compound	symmetry	system	theory	result	lab value
ZrGe₂Si₃N₈	Pm	-	MACE-MPA-0 (machine-learned potential)	lowest q = 0 optical phonon frequency ν_opt (minus sign if imaginary) 54.85 cm^-1	-
ordered Cs₀.₂₅K₀.₇₅Cl	Pm3̄m	+0.8% biaxial strain in the (001) plane	CHGNet 0.3.0 (machine-learned potential)	lowest q = 0 optical phonon frequency ν_opt (minus sign if imaginary) 29.79 cm^-1	-
CuZnO2	P-4m2	-	MACE-MPA-0 (machine-learned potential)	lowest q = 0 optical phonon frequency ν_opt (minus sign if imaginary) 90.96 cm^-1	-
WSbO₅	Pnma	-	PET-MAD-S 1.6 (machine-learned potential)	lowest q = 0 optical phonon frequency ν_opt (minus sign if imaginary) -242.6 cm^-1	-
LaNi2PbSi	I4mm	-	PET-OMat-S (machine-learned potential)	lowest q = 0 optical phonon frequency ν_opt (minus sign if imaginary) -34.99 cm^-1	-
cubic diamond (C)	-	+1.5% biaxial strain in the (001) plane	DFT-LDA	lowest q = 0 optical phonon frequency ν_opt (minus sign if imaginary) 1293 cm^-1	-
CrSi2	P6422	+1.2% uniaxial strain along [0001]	DFT (PBEsol)	lowest q = 0 optical phonon frequency ν_opt (minus sign if imaginary) 204.8 cm^-1	-
NbRe2	P-3m1	-	revPBE	lowest q = 0 optical phonon frequency ν_opt (minus sign if imaginary) 21.06 cm^-1	-
In2Al3Bi5	R3m	-	PET-OMat-S (machine-learned potential)	lowest q = 0 optical phonon frequency ν_opt (minus sign if imaginary) 17.70 cm^-1	-
rock-salt LiF	-	-0.5% biaxial strain in the (001) plane	RPBE+D3	lowest q = 0 optical phonon frequency ν_opt (minus sign if imaginary) 235.5 cm^-1; direction-averaged optical dielectric constant 1.995; zero-frequency electronic refractive index (directional average) 1.413; birefringence (ne − no) 0.004	unstrained LiF (Fm-3m): refractive index 1.39 (at 580 nm); unstrained LiF (cubic, Fm-3m): electronic permittivity 1.9
wurtzite GaAs	P6₃mc	-2.4% biaxial strain in the (0001) plane	GFN1-xTB (tight binding)	lowest q = 0 optical phonon frequency ν_opt (minus sign if imaginary) 44.41 cm^-1	-
Ge₃C	R3m	-	GFN1-xTB (tight binding)	lowest q = 0 optical phonon frequency ν_opt (minus sign if imaginary) 62.95 cm^-1	-
In₂Ga₂SSe₃	P3m1	-	PBEsol+D3	lowest q = 0 optical phonon frequency ν_opt (minus sign if imaginary) 20.49 cm^-1	-
orthorhombic tridymite (SiO₂)	C222₁	+1.6% uniaxial strain along [100]	r2SCAN meta-GGA	lowest q = 0 optical phonon frequency ν_opt (minus sign if imaginary) 45.69 cm^-1	-
TiMoAlC	P6̄m2	-	PET-OMAD-S (machine-learned potential)	lowest q = 0 optical phonon frequency ν_opt (minus sign if imaginary) 86.09 cm^-1	-
tetragonal scheelite BiVO₄	-	started as C2/c	DFT (PBE)	lowest q = 0 optical phonon frequency ν_opt (minus sign if imaginary) 56.78 cm^-1	-